According to r2SCAN, triclinic RuLaBa2O6 [P-1] (remark: not the ground state) has a net moment of 0.3 μB per atom.
At the LDA level, MoCuO4-III [P-1] (-4.5% biaxial strain parallel to (010), zero out-of-plane strain) (remark: not the ground state) shows a net moment of 0.0 μB per atom.